First-principles data

RbBeNbO₄ [P31c]; G0W0 with spin-orbit coupling; calculated band gap: 6.9 eV
Sr₅Cd₃Sb₃F₇ [P3]; DFT-HSE06; calculated band gap: 1.2 eV
SrLa₄AcGa₅HfO₁₈ [P3]; DFT-HSE06; calculated band gap: 5.5 eV
ZnS [Pbam]; DFT-r2SCAN; calculated band gap: 2.8 eV [experimental value: ZnS (phase not stated): band gap 3.68 eV (bulk, approximate value)]
Al2Si8C9O [P3m1]; DFT-HSE06; calculated band gap: 0.0 eV
V2WC3 [P63/mmc]; DFT-r2SCAN; calculated band gap: 0.0 eV
MgTi₃N [Pm-3m]; DFT-r2SCAN; calculated band gap: 0.0 eV
ZnGa₂GeP₄ [I-42m]; G0W0 with spin-orbit coupling; calculated band gap: 2.1 eV
HfRu₂PtIn₂ [P4/mmm]; DFT-r2SCAN; calculated band gap: 0.0 eV
LuScO₃ [R3c]; DFT-r2SCAN; calculated band gap: 5.0 eV
HfZrO₄ [P-1]; DFT-HSE06; calculated band gap: 5.4 eV
MgPd₂ [I4/mmm]; DFT-r2SCAN; calculated band gap: 0.0 eV
Mg2NiO4 [Cmmm]; DFT-HSE06; calculated band gap: 3.0 eV
HfRuRh₂In₂ [P4mm]; DFT-r2SCAN; calculated band gap: 0.0 eV
PbHg₃CdZn₄Sn₃O₁₆ [P1]; DFT-HSE06; calculated band gap: 1.5 eV
HgGe₂O₅ [C2/c]; DFT-r2SCAN; calculated band gap: 1.6 eV